Simulation summary

a vacancy of Ni in amorphous Ni50Zr50 (mean over sites) was studied in RPBE on r2SCAN geometries (remark: not checked against measurements; a learned potential made the glass; only 2 sites gave a value; sites were chosen for an easy hop of the host's atom), where its barrier for a neighbouring Ni atom to hop in equals 0.39 eV. Within r2SCAN, Ni vacancy in amorphous Ni60Nb40 (mean over sites) (remark: not checked against measurements; a learned potential made the glass; only 2 sites gave a value; sites were chosen for an easy hop of the host's atom) is found to have a barrier for a neighbouring Ni atom to hop in of 0.33 eV.